compound, space group, method, result
orthorhombic intermetallic Ba2AuIn2, "Amm2, No. 38", DFT-r2SCAN, Au–In nearest-neighbor distance 2.88 angstrom; Ba–Au nearest-neighbor distance 3.50 angstrom; Ba–In nearest-neighbor distance 3.52 angstrom
triclinic C3H7KN8O4, "P-1, No. 2", r2SCAN+rVV10, K–O nearest-neighbor distance 2.68 angstrom